Computed values

Calculations on trigonal zirconium ditelluride (ZrTe2) [P-3m1] (+2.25% biaxial strain in the (0001) plane) with PBE+D3(BJ) yield a (0001) out-of-plane strain of -0.970 %.
With MACE-MPA-0 (machine-learned potential), we obtain for orthorhombic Ta2NbC3 [Immm] (-3.6% uniaxial strain along [100], other dimensions held) a strain energy of 31.73 meV per atom and an axial stress under uniaxial loading (tensile positive) of -26.03 GPa.
With PET-OMat-S (machine-learned potential), we obtain for rhombohedral In5P3As2 [R3m] a ΔH_f of -0.22 eV per atom.
With PET-OMat-S (machine-learned potential), we obtain for trigonal Co2PdSi6 [P-3m1] a polycrystalline shear modulus in the Voigt-Reuss-Hill approximation of 46.06 GPa, a Young's modulus E in the Hill approximation of 124.6 GPa, an elastic stiffness coefficient c11 of 206.9 GPa, an elastic stiffness coefficient c12 of 109.1 GPa, an elastic stiffness coefficient c13 of 113.7 GPa and an elastic stiffness coefficient c33 of 179.7 GPa.
Calculations on tetragonal CdPb3O4 [P4mm] (on the lattice of CdSn3O4) with PBE+D3(BJ) (remark: doubtful) yield an electron band mass of 1.40 m_0.
Calculations on trigonal HfZrS4 [P-3m1] (-1.6% uniaxial strain along [1-100]) with DFT-LDA yield a directionally averaged hole effective mass (harmonic mean) of 0.587 m_0.
Calculations on monoclinic AuTeI [P21/c] (-3% biaxial strain in the (010) plane) with revPBE+D3(BJ) (remark: doubtful: it includes the strain energy of another functional's geometry) yield a strain energy of 0.026 meV per atom.
With DFT (PBEsol), we obtain for calcite-type scandium borate a calculated bandgap of 4.27 eV.
With PBE+D3(BJ), we obtain for hexagonal Ba3Si [P63/mcm] (remark: without LO-TO splitting) a highest-frequency Γ mode without LO–TO splitting of 194 1/cm.
With DFT (PBE), we obtain for orthorhombic Nb2CN [Imm2] a density of electronic states g(E) within roughly 0.2 eV on either side of the Fermi level of 0.522 states/eV per atom and an average band velocity magnitude at E_F of 3.352 10⁵ m/s.
With DFT (PBEsol), we obtain for 4H-gold (remark: without LO-TO splitting) a highest-frequency Γ mode without LO–TO splitting of 148 1/cm.
Calculations on hexagonal Hf3Sb2S3 [P-62m] with PET-OMAD-S (machine-learned potential) yield a ΔH_f of -1.03 eV per atom.